Calculated properties

Calculations on a free-standing (001) film of 8 cation layers cut from polar orthorhombic (Pca21) Hf0.5Zr0.5O2 (polar axis c, Hf and Zr in alternate planes, with 1 × (OH⁻ added on the positive face and H⁺ added on the negative face) per 26 Å² cell) with r2SCAN+rVV10 (remark: not checked against measurements) yield an average bond length of 2-fold coordinated O at the negative polar surface of 2.01 Å, a Bader charge averaged over O atoms bound to 2 cations on the face with negative polarization charge of -1.24 e, an average bond length of 3-fold coordinated O at the negative polar surface of 2.17 Å, a Bader charge averaged over O atoms bound to 3 cations on the face with negative polarization charge of -1.35 e, an average M–OH distance for OH bridging 2 metal centers on the P− side of 2.18 Å and an average Bader charge of OH coordinated to 2 cations on the negatively polarized surface of -0.68 e.